With r2SCAN, we obtain for CsTlSnF$_6$ [P3m1] (remark: doubtful: it includes the strain energy of another functional's geometry) a ΔE$_f$ of -2.7 eV/atom.
Calculations on a Se atom occupying a P lattice site in GaP (1 in 16) with SevenNet-l3i5+D3(BJ) (machine-learned potential) yield a substitution energy of -0.3 eV.
Calculations on an atomically thin sheet of ScHO$_2$ [Cmc2$_1$] (2 layers) with LAK yield an electron affinity of 0.8 eV.
With PBEsol, we obtain for Sr2MgWO6 [I4/m] a ΔE$_f$ of -2.9 eV/atom.
With r2SCAN, we obtain for V$_4$Fe$_4$Bi$_3$Sb [P$\bar{4}$3m] an average electron effective mass of 0.64 mₑ.
With PBE+D3(BJ), we obtain for CdHg$_3$I$_3$Br$_5$ [Pmm2] a mass density of 5.767 g/cm³, an average distance from each atom to its closest neighbor of 2.706 Å, a cell length a of 4.309 Å, a unit cell dimension b of 8.508 Å, a unit cell dimension c of 11.74 Å and an average bond length from I to its 2 closest atoms of 2.799 Å.
Calculations on a neutral missing Mg atom (site 2 of 2) in Mg$_2$GeSiN$_4$ [Pc] (32-atom cell) with PBE yield a mean radial displacement of the defect's first coordination shell (positive outward) of 0.225 Å and a largest displacement magnitude among host-lattice atoms of 0.334 Å.
With PBE, we obtain for a Zr atom occupying a Ti lattice site in TiWSi$_4$ [F222] (1 in 6) a density of states N(E) averaged over approximately E$_F$ ± 0.4 eV of 0.339 states/eV per atom.
With HSEsol, we obtain for In$_2$SeS [P$\bar{6}$m2] a computed maximum bandgap in the neighbourhood of the Fermi energy of 1.248 eV and a computed energy gap between occupied and unoccupied states of 1.248 eV.
Calculations on the (010) face of ZnSiS$_3$ [Cc] (5.6 Å film) with PBEsol yield a computed lowest direct bandgap of 1.693 eV.
Calculations on the neutral O interstitial in CdBe$_4$S$_3$Se$_2$ [R3m] (40-atom cell, from the pure elements) with PBEsol yield an E$_f$ of -0.3 eV.
Calculations on the (001) face of FeB-type TiSi [Pnma] (5.0 Å film) with RPBE yield a density of states N(E) averaged over approximately E$_F$ ± 0.2 eV of 1.207 states/eV per atom.